DFT results

When AgCuY in Cmcm is calculated with GGA-PBEsol, the longitudinal wave velocity of the polycrystalline aggregate is 4.263 km/s, the shear sound speed (polycrystalline) is 2.132 km/s and the θ_D^el is 266.7 K.